{"formula": "K0.5Ag0.5TaO3/KTa0.5Nb0.5O3 on K0.5Ag0.5TaO3(001)", "xc": "a dielectric-dependent hybrid with spin–orbit coupling", "remark": "this method failed a lab check: barrier for electrons", "electron barrier from the first layer into the second [eV]": -0.467}
{"formula": "Si0.46875Ge0.53125/Si0.96875Sn0.03125 on Si0.5Ge0.5(001)", "xc": "HSE06 with spin–orbit coupling", "electron barrier from the first layer into the second [eV]": -0.397, "hole barrier from the first layer into the second [eV]": 0.256, "calculated first layer's gap [eV]": 0.965, "calculated second layer's gap [eV]": 0.824}
{"formula": "HgCdTe (Hg fraction 0.6875)/HgCdTe (Hg fraction 0.375) interface on a (001) CdTe substrate", "xc": "HSE06 with spin–orbit coupling", "electron barrier from the first layer into the second [eV]": 0.355, "hole barrier from the first layer into the second [eV]": 0.143, "calculated first layer's gap [eV]": 0.105, "calculated second layer's gap [eV]": 0.603}
{"formula": "AlGaSb (Al fraction 0.75)/InAlSb (In fraction 0.5625) interface on a (001) InAs0.625Sb0.375 substrate", "xc": "HSE06 with spin–orbit coupling", "electron barrier from the first layer into the second [eV]": -0.140, "hole barrier from the first layer into the second [eV]": -0.156, "calculated first layer's gap [eV]": 1.223, "calculated second layer's gap [eV]": 0.927}
{"formula": "Si0.875Ge0.03125Sn0.09375/Si on Si(001)", "xc": "HSE06 with spin–orbit coupling", "electron barrier from the first layer into the second [eV]": 0.018, "hole barrier from the first layer into the second [eV]": 0.427, "calculated first layer's gap [eV]": 0.678, "calculated second layer's gap [eV]": 1.123}
{"formula": "LaInO3/Sr0.5Pb0.5HfO3 interface on a (001) Sr0.5Pb0.5HfO3 substrate", "xc": "a dielectric-dependent hybrid with spin–orbit coupling", "remark": "this method failed a lab check: barrier for electrons", "electron barrier from the first layer into the second [eV]": -0.009}
{"formula": "InGaSb (In fraction 0.3125)/InAsSb (Sb fraction 0.125) interface on a (110) GaSb substrate", "xc": "HSE06 with spin–orbit coupling", "electron barrier from the first layer into the second [eV]": -0.808, "hole barrier from the first layer into the second [eV]": 0.548, "calculated first layer's gap [eV]": 0.406, "calculated second layer's gap [eV]": 0.147}
{"formula": "CdTe/MgTe interface on a (001) CdSe0.375Te0.625 substrate", "xc": "HSE06 with spin–orbit coupling", "electron barrier from the first layer into the second [eV]": 1.024, "hole barrier from the first layer into the second [eV]": 0.752, "calculated first layer's gap [eV]": 1.242, "calculated second layer's gap [eV]": 3.018}
{"formula": "Ba0.5Sr0.5TiO3/Sr0.5Ca0.5SnO3 interface on a (001) Ba0.5Sr0.5TiO3 substrate", "xc": "a dielectric-dependent hybrid with spin–orbit coupling", "remark": "this method failed a lab check: barrier for electrons", "electron barrier from the first layer into the second [eV]": 0.546}
{"formula": "AlGaSb (Al fraction 0.5)/InGaSb (In fraction 0.125) interface on a (001) Al0.5Ga0.5Sb substrate", "xc": "HSE06 with spin–orbit coupling", "electron barrier from the first layer into the second [eV]": -0.494, "hole barrier from the first layer into the second [eV]": -0.262, "calculated first layer's gap [eV]": 1.190, "calculated second layer's gap [eV]": 0.434}
{"formula": "InAsSb (Sb fraction 0.125)/InAlSb (In fraction 0.0625) interface on a (001) AlSb substrate", "xc": "HSE06 with spin–orbit coupling", "electron barrier from the first layer into the second [eV]": 1.454, "hole barrier from the first layer into the second [eV]": -0.066, "calculated first layer's gap [eV]": 0.102, "calculated second layer's gap [eV]": 1.491}
{"formula": "LaGaO3/BiAlO3 interface on a (001) BiAlO3 substrate", "xc": "a dielectric-dependent hybrid with spin–orbit coupling", "remark": "this method failed a lab check: barrier for electrons", "electron barrier from the first layer into the second [eV]": -1.199}